DFT results

r²SCAN predicts that an O atom (bonded to 1 In, 1 Ga and 1 Zn; to 1 In, 1 Ga and 2 Zn without the defect; 2.88 Å from the defect) at an O vacancy holding one H (charge +1; as H on metal; the missing O was bonded to 1 In and 2 Zn; nearest metals Zn at 1.8 Å, In at 2.0 Å, Zn at 2.8 Å, Zn at 2.9 Å and Zn at 3.0 Å) in non-crystalline In–Ga–Zn oxide with [In]:[Ga]:[Zn] = 1:1:2 (remark: not checked against measurements; a learned potential made the glass; without the cell's charged background, about 0.2 eV higher per unit of positive charge; with the core hole its sign may differ) has an initial-state O 1s core-level binding energy shift relative to the O average in the defect-free film of -0.34 eV and an initial-state O 1s core-level binding energy shift relative to the same atom in the defect-free structure of -0.50 eV.
ωB97X-D3(BJ) gives gaseous GaHF2 (name: difluorohydridogallium) a Hirshfeld charge q(Ga) of 0.68 e, a Hirshfeld charge q(H) of -0.07 e and a Hirshfeld charge q(F) per atom of -0.30 e.
r²SCAN gives an unsupported (0001) film with a thickness of 3.02 nm, made of Os (osmium) (space group P6_3/mmc) (14 atomic layers, 300 K, current along [11-20], by projection on atomic spheres) a layer-resolved ballistic conductance fraction (layer 7 from the top) of 6.9 %.
PBE0-D3(BJ)/SMD//B3LYP-D4 gives Si-H cleavage by H2O(l) in SiHF2-H (3 further explicit waters, in pure water, associative path) (remark: this method missed its lab check) a G_rel of the reactant complex (RC) at 25 °C, with the infinitely separated reactants set to zero of 27.9 kJ mol⁻¹, a first transition-state free energy with respect to infinitely separated reactants (silicon–oxygen bond formation and hydrogen transfer, 25 °C) of 50.4 kJ mol⁻¹, a ΔG(separated reactants → TS2) for Si–H bond cleavage with transfer of H at 25 °C of 56.3 kJ mol⁻¹ and a ΔG_PC relative to isolated reactants (T = 25 °C) of -77.4 kJ mol⁻¹.